Calculations on the (101̄0) surface plane of Ti₆BP₂ (space group P6̄2m) (16.9 Å slab) with DFT (PBEsol) yield an electronic density of states near the Fermi level (within about 0.2 eV) of 0.799 states/eV per atom.

Calculations on a (110) slab of Cr₂W₆V₃ (ca. 8 Å thick, in the ordered crystal's own setting) with DFT (r2SCAN) yield an electronic density of states near the Fermi level (within about 0.2 eV) of 0.756 states/eV per atom.

Calculations on the (101̄0) surface plane of Ni₂SrGe (space group R3̄m) (9.4 Å slab) with hybrid DFT (HSE06) (remark: doubtful) yield an electronic density of states near the Fermi level (within about 0.2 eV) of 0.328 states/eV per atom.

With DFT (r2SCAN), we obtain for the (112̄0) surface plane of Mn₃N (space group P6̄m2) (3.8 Å slab) (remark: doubtful) an electronic density of states near the Fermi level (within about 0.2 eV) of 0.277 states/eV per atom, a spin polarisation in the vicinity of the Fermi level of 58.22 % and a max. atomic spin moment ms of 4.097 Bohr magnetons.

Calculations on the (1 0 0) surface plane of Bi₂CoHf₄ (space group I4/mcm) (10.9 Å slab) with r2SCAN+rVV10 yield an electronic density of states near the Fermi level (within about 0.2 eV) of 0.934 states/eV per atom.

Calculations on the (1 0 0) surface plane of Cu₄Ni₃ (space group C2/m) (5.4 Å slab) with DFT (r2SCAN) yield an electronic density of states near the Fermi level (within about 0.2 eV) of 0.744 states/eV per atom, a spin polarisation in the vicinity of the Fermi level of -51.61 % and a max. atomic spin moment ms of 0.774 Bohr magnetons.

With DFT (PBEsol), we obtain for the (001) surface of YAuSi (space group Pnma) (11.6 Å film) an electronic density of states near the Fermi level (within about 0.2 eV) of 0.613 states/eV per atom.

Calculations on the (1 0 1) surface plane of PtMg₂ (space group I4/mcm) (18.9 Å slab) with r2SCAN+SOC (remark: doubtful) yield an electronic density of states near the Fermi level (within about 0.2 eV) of 0.317 states/eV per atom.

With DFT (r2SCAN), we obtain for the (100) surface of Zr4Ag3 (space group I4/mmm) (5.0 Å film) an electronic density of states near the Fermi level (within about 0.2 eV) of 1.205 states/eV per atom.

With r2SCAN+SOC, we obtain for the (1 1 0) surface plane of Cu₅ScY₄ (space group P4/mmm) (9.6 Å slab) an electronic density of states near the Fermi level (within about 0.2 eV) of 0.871 states/eV per atom.

Calculations on the (1 0 0) surface plane of Fe₄HfGe₂ (space group P4₂/mnm) (6.9 Å slab) with HSE12s (remark: doubtful: the cells may be in different spin or electronic states, so their differences needn't come from the stated change) yield an electronic density of states near the Fermi level (within about 0.2 eV) of 0.214 states/eV per atom, a spin polarisation in the vicinity of the Fermi level of 28.43 % and a max. atomic spin moment ms of 3.343 Bohr magnetons.

Calculations on ordered GaAs₀.₅Sb₀.₅ (space group P2₁) with WC yield an electronic density of states near the Fermi level (within about 0.2 eV) of 0.391 states/eV per atom.